compound  symmetry  case  observed  functional  remark  result
BaAg2O2  I41/amd  O vacancy  -  r²SCAN with HSE06 band edges  -  emission width at 300 K (electron capture at charge +1) 0.34 eV
21R-SiC  R3m  As on Si's site, site 3a at 0 0 0.62  SiC (4H, P63mc): defect level below the conduction band 127 meV (for As, donor, cubic site), defect level below the conduction band 67 meV, or 0.067 eV (for As, donor, hexagonal site, Hall effect)  r²SCAN with HSE06 band edges  -  transition level above valence band (+1/0) 2.67 eV; transition level below conduction band (+1/0) 0.07 eV
rutile germanium dioxide  -  phosphorus interstitial migration, charge state +5  -  RPA+ on r²SCAN's orbitals  r2SCAN's barrier changed by +0.40 eV from the smaller supercell to the larger, so it may not be converged in the cell's size; this method missed its lab check  migration barrier (along [0 0 1]) 1.74 eV
TlTaS3 (101)  Pnma, #62  terminated by S over Tl, from the bulk band edges  -  HSE06  -  electron affinity 4.87 eV